bond scission of adsorbed Nb(CH3)3Cl that gives Nb(CH3)2Cl* and CH3* on the Si-terminated (10-12) surface of NbSi2 by r2SCAN+rVV10//rev-vdW-DF2 (remark: the same calculation in rev-vdW-DF2 missed its lab check; the path may rise further; the barrier may be too low, as DFT didn't follow the whole path; only an estimate, as no saddle converged) -> barrier height from the adsorbed reactant to the transition state 0.06 eV
H-transfer step from adsorbed CH3CH(CH3)CHC(CH3)CH3 to the Ru(0001) surface, CH3CH(CH3)CHC(CH3)CH3* → CH3C(CH3)CHC(CH3)CH3* + H* by optB88-vdW//rev-vdW-DF2 (remark: the same calculation in rev-vdW-DF2 missed its lab check) -> barrier height from the adsorbed reactant to the transition state 0.25 eV, ETS relative to the gas-phase reactant -1.03 eV
formation of CH3* and CH2* from C2H5* on (021)-oriented C49-TiSi2 with silicon termination (axis convention a < c < b) by optB88-vdW//rev-vdW-DF2 (remark: the same calculation in rev-vdW-DF2 missed its lab check) -> barrier height from the adsorbed reactant to the transition state 2.12 eV
CH3N(C)CHC* → CH3NC* + CHC* on Co(0001) by rev-vdW-DF2 (remark: this method missed its lab check) -> barrier height from the adsorbed reactant to the transition state 1.18 eV
H-transfer step from adsorbed CH3C(C)CH3 to the Ir(111) surface, CH3C(C)CH3* → CH3C(C)CH2* + H* by RPBE//rev-vdW-DF2 -> barrier height from the adsorbed reactant to the transition state 0.89 eV
dissociation of adsorbed IrH(PF3)2 into adsorbed Ir(PF3)2 and an adsorbed H atom on Si-terminated IrSi(011) (axes b < a < c) by rev-vdW-DF2 (remark: this method missed its lab check) -> barrier height from the adsorbed reactant to the transition state 0.42 eV
reaction Ti(N(CH3)2)2* → Ti(CH3NCH2)(N(CH3)2)* + H* on N/Ti-terminated TiN(100) by r2SCAN+rVV10//rev-vdW-DF2 (remark: the same calculation in rev-vdW-DF2 missed its lab check; the barrier may be too low, as DFT didn't follow the whole path) -> barrier height from the adsorbed reactant to the transition state 0.44 eV
the reaction CHOH* → HCO* + H* on Al/Ir-terminated IrAl(110) by rev-vdW-DF2 (remark: this method missed its lab check) -> barrier height from the adsorbed reactant to the transition state 0.38 eV
elementary step SiClN(C(CH3)(NCH3))(CH3)* → SiN(C(CH3)(NCH3))(CH3)* + Cl* on the nickel-terminated (100) surface of δ-Ni2Si (lattice parameters b < a < c) by RPBE//rev-vdW-DF2 (remark: the surface itself rearranges) -> barrier height from the adsorbed reactant to the transition state 0.13 eV
Cl loss from cyclo[CH(SiCl3)CHCHCHCH]* to the surface, giving cyclo[CH(SiCl2)CHCHCHCH]* + Cl*, on Co/Si-terminated CoSi2(110) by optB88-vdW//rev-vdW-DF2 (remark: the same calculation in rev-vdW-DF2 missed its lab check) -> barrier height from the adsorbed reactant to the transition state 0.86 eV, ETS relative to the gas-phase reactant -0.70 eV
the reaction Mo((CH3)3CN)* → Mo* + (CH3)3CN* on Mo/N-terminated β-Mo2N(001) by optB88-vdW//rev-vdW-DF2 (remark: the same calculation in rev-vdW-DF2 missed its lab check; the program warned about an electronic state; the barrier may be too low, as DFT didn't follow the whole path) -> barrier height from the adsorbed reactant to the transition state 1.00 eV
the reaction AlHCl* → AlH* + Cl* on Rh(111) by optB88-vdW//rev-vdW-DF2 (remark: the same calculation in rev-vdW-DF2 missed its lab check; a bond is so stretched that an adsorbate may be little more than its pieces; the barrier may be far too high, as the path may not begin at the reactant's lowest pose) -> barrier height from the adsorbed reactant to the transition state 0.94 eV
formation of B* and O* from BO* on the Si-terminated PtSi(011) slab (bulk lattice parameters b < a < c) by rev-vdW-DF2 (remark: this method missed its lab check) -> barrier height from the adsorbed reactant to the transition state 2.53 eV
reaction Ru(CH3NC(CH3)NCH2)(Me-amd)* → Ru(Me-amd)* + CH3NC(CH3)NCH2* on Al-terminated RuAl(100), Me-amd: N,N'-dimethylacetamidinate by optB88-vdW//rev-vdW-DF2 (remark: the same calculation in rev-vdW-DF2 missed its lab check; the barrier may be far too high, as the path may not begin at the reactant's lowest pose) -> barrier height from the adsorbed reactant to the transition state 1.28 eV
the reaction CH3CCH* → CH3CC* + H* on Al-terminated γ-TiAl(110) by optB88-vdW//rev-vdW-DF2 (remark: the same calculation in rev-vdW-DF2 missed its lab check) -> barrier height from the adsorbed reactant to the transition state 0.54 eV, ETS relative to the gas-phase reactant -1.89 eV
the reaction CH3N(CH3)NH* → N(CH3)2* + NH* on N-terminated ε-TaN(10-11) by rev-vdW-DF2 (remark: this method missed its lab check) -> barrier height from the adsorbed reactant to the transition state 0.27 eV
the reaction Al(CH3)2(Cp)* → Al(CH3)2* + (Cp)* on Al/Sc-terminated Al3Sc(111) by rev-vdW-DF2 (remark: this method missed its lab check) -> barrier height from the adsorbed reactant to the transition state 0.16 eV, ETS relative to the gas-phase reactant -1.21 eV
H-transfer step from adsorbed N(CH3)2 to the Mo(110) surface, N(CH3)2* → CH3NCH2* + H* by rev-vdW-DF2 (remark: this method missed its lab check) -> barrier height from the adsorbed reactant to the transition state 0.67 eV
Ti(CH3CH(CH2)CH3)Br3* dissociation to TiBr3* and CH3CH(CH2)CH3* on Al-terminated Al3Ti(110) by r2SCAN+rVV10//rev-vdW-DF2 (remark: the same calculation in rev-vdW-DF2 missed its lab check) -> barrier height from the adsorbed reactant to the transition state 0.45 eV
the reaction Cu(iPr-amd)* → Cu* + iPr-amd* on Al-terminated θ-CuAl2(001) precovered with 6.6 CH3 per nm², 1.83 nm² cell, iPr-amd: N,N'-diisopropylacetamidinate by r2SCAN+rVV10//rev-vdW-DF2 (remark: the same calculation in rev-vdW-DF2 missed its lab check on clean surfaces' barriers; the surface itself rearranges; the layer rearranges into a higher form than its reference, and a lower one may exist) -> barrier height from the adsorbed reactant to the transition state 1.37 eV, ETS relative to the gas-phase reactant -2.23 eV, ΔETS relative to the clean surface (gas-phase reference for both) 1.70 eV
decomposition of chemisorbed or physisorbed CH3CCHC(CH3)O to surface-bound CH3CCHCCH3 and O on Al/Ni-terminated NiAl(110) by rev-vdW-DF2 (remark: this method missed its lab check) -> barrier height from the adsorbed reactant to the transition state 0.40 eV
H-transfer step from adsorbed CH3C(CH)CH3 to the Cu(111) surface, CH3C(CH)CH3* → CH3C(CH)CH2* + H* by rev-vdW-DF2 (remark: this method missed its lab check) -> barrier height from the adsorbed reactant to the transition state 1.09 eV
the reaction CH3CCHC* → CH2CCHC* + H* on Ni(111) by r2SCAN+rVV10//rev-vdW-DF2 (remark: the same calculation in rev-vdW-DF2 missed its lab check) -> barrier height from the adsorbed reactant to the transition state 0.42 eV
reaction cyclo[CCHCHCHCH]* → CHCHCHCHC* on Si-terminated TiSi(210) (axes b < c < a) by rev-vdW-DF2 (remark: this method missed its lab check; a much lower path may exist) -> barrier height from the adsorbed reactant to the transition state 1.72 eV